{"compound": "ScV3B8", "space_group": "P6/mmm, No. 191", "method": "DFT-r2SCAN", "permittivity at 633 nm (ε1)": -0.21, "permittivity at 633 nm (ε2)": 21}
{"compound": "La2Cu3Ga", "space_group": "Pmm2", "method": "DFT-r2SCAN", "permittivity at 633 nm (ε1)": -11, "permittivity at 633 nm (ε2)": 11}
{"compound": "La5PtSb2", "space_group": "Pbam, No. 55", "method": "r2SCAN+rVV10", "permittivity at 633 nm (ε1)": -0.33, "permittivity at 633 nm (ε2)": 12}
{"compound": "La3NSe2", "space_group": "C2/c, No. 15", "method": "r2SCAN+rVV10", "permittivity at 633 nm (ε1)": 1.5, "permittivity at 633 nm (ε2)": 1.9}